* As for Si in the film (site 2, with 4 Co and 2 Si as neighbours) at a contact of amorphous Co0.50Si0.50 on Si, sample 1: r2SCAN (VASP, unrelaxed, k points: 2, spin: False) segregation energy from the bulk -0.21 eV, shift of the electron barrier -0.04 eV
* P_Si in the film at the a-Ti₀.₅₀(Si,Ge)0.50/Si₀.₅Ge₀.₅ interface (sample 17, site 3, neighbors: 3 Ti, 1 Ge, 2 Si): HSE06+SOC segregation energy from the bulk -1.07 eV, shift of the electron barrier 0.004 eV
* As for Si in plane 3 (site 1, with 4 Si as neighbours) at a contact of amorphous Ti0.33Si0.67 on Si, sample 3: HSE06+SOC segregation energy from the bulk -0.62 eV, shift of the electron barrier -0.780 eV
* substitutional Ga on Si site 1 (1 Ge and 3 Si neighbours) in plane 3 of the a-Ti₀.₅₀(Si,Ge)0.50/Si₀.₅Ge₀.₅ contact (wide sample 3): r2SCAN (our DFT code, on VASP's structure) segregation energy from the bulk -0.24 eV, shift of the electron barrier 0.151 eV